First-principles data

VWO4 (Pbcn) by r2SCAN => bulk modulus 237 GPa
copper hafnium tantalum telluride CuHfTaTe5 (#11) by r2SCAN+rVV10 => energy of formation -0.6 eV per atom
Ti2GeSi (P21/m) by r2SCAN => bulk modulus 145 GPa
CoMnAsF (#166) by r2SCAN+rVV10 (remark: the magnetic order is undecided) => net moment 1.2 μB per atom